- Ge4SSe2Te (Pm): r2SCAN+rVV10 hole mass (harmonic mean over directions) 1.660 m_e
- Lu8O8H5F3 (R3m): r2SCAN hole mass (harmonic mean over directions) 2.249 m_e, energy of mixing from LuOF and LuOH in the R-3m structure 11.61 meV/atom
- Mg5SeTe4 (I-4m2): LMBJ hole mass (harmonic mean over directions) 0.643 m_e
- CuC4N3 (Ima2): r2SCAN+D3(BJ) (remark: doubtful: it relaxed to a cell whose proportions differ from the given one's by over 8%) hole mass (harmonic mean over directions) 1.441 m_e
- Ag4Ge2S4TeSe (Cm): r2SCAN (remark: doubtful) hole mass (harmonic mean over directions) 0.269 m_e
- CsSnBiI5Br (Cc): PBEsol hole mass (harmonic mean over directions) 1.676 m_e
- HfZr2S3Se3 (R3), 2D sheet, 3-layer slab: r2SCAN+D3(BJ) hole mass (harmonic mean over directions) 0.239 m_e
- pyrochlore-type In2Si2O7: r2SCAN hole mass (harmonic mean over directions) 1.632 m_e, shear modulus (Hill average) 109.7 GPa, Young's modulus (Hill average) 288.9 GPa, elastic constant C11 466.6 GPa, elastic constant C12 160.2 GPa, elastic constant C44 87.56 GPa
- SrGaNbO5 (C2/c): r2SCAN hole mass (harmonic mean over directions) 2.656 m_e, median energy of the optical transitions 8.042 eV
- BSe (R3m): rVV10 hole mass (harmonic mean over directions) 0.590 m_e
- Hf2PtNiSi2 (R3m): r2SCAN hole mass (harmonic mean over directions) 0.632 m_e
- GaAlS3 (Pnma): LDA hole mass (harmonic mean over directions) 2.905 m_e